With r²SCAN with spin–orbit coupling, we obtain for NaAg2AsO4 (I-42m) a magnitude of the valence-band spin splitting of 140 meV, a SOC-induced conduction-band spin splitting of 0.00 meV and a CB spin-splitting coefficient α of 0.06 eV Å.
Calculations on NbFrF₆ (P4₂/mcm) with r²SCAN with spin–orbit coupling yield a magnitude of the valence-band spin splitting of 0.00 meV, a spin-splitting parameter α of the valence band of 0.00 eV Å, a SOC-induced conduction-band spin splitting of 0.00 meV and a CB spin-splitting coefficient α of 0.00 eV Å.
With r²SCAN with spin–orbit coupling, we obtain for Na₃CsI₄ (Cmmm) a magnitude of the valence-band spin splitting of 0.00 meV, a spin-splitting parameter α of the valence band of 0.00 eV Å, a SOC-induced conduction-band spin splitting of 0.00 meV and a CB spin-splitting coefficient α of 0.00 eV Å.
With r²SCAN with spin–orbit coupling, we obtain for Ag₃B₅O₉ (P2₁2₁2₁) a magnitude of the valence-band spin splitting of 24 meV and a SOC-induced conduction-band spin splitting of 0.00 meV.
With r²SCAN with spin–orbit coupling, we obtain for C₁₄H₁₂N₂O₅S (P2₁) a magnitude of the valence-band spin splitting of 0.00 meV and a SOC-induced conduction-band spin splitting of 0.00 meV.
With r²SCAN with spin–orbit coupling, we obtain for C12H14O6 (P21/c) a magnitude of the valence-band spin splitting of 0.00 meV, a spin-splitting parameter α of the valence band of 0.00 eV Å, a SOC-induced conduction-band spin splitting of 0.00 meV and a CB spin-splitting coefficient α of 0.00 eV Å.
With r²SCAN with spin–orbit coupling, we obtain for HgLiOCl (Pmma) a magnitude of the valence-band spin splitting of 0.00 meV, a spin-splitting parameter α of the valence band of 0.00 eV Å, a SOC-induced conduction-band spin splitting of 0.00 meV and a CB spin-splitting coefficient α of 0.00 eV Å.
Calculations on Ga₂S₃ (Cm) with r²SCAN with spin–orbit coupling yield a magnitude of the valence-band spin splitting of 0.00 meV and a SOC-induced conduction-band spin splitting of 0.00 meV.